First-principles data

When a sheet of CdNiTiTe4 (+1% biaxial strain in its plane) is calculated with WC, the density of states within about 0.2 eV of the Fermi level is 0.833 states/eV per atom and the largest spin moment on one atom is 0.000 μB.

We ran LDA+SOC on TaWSe4 (P-6m2) and found that its density of states within about 0.2 eV of the Fermi level is 0.413 states/eV per atom.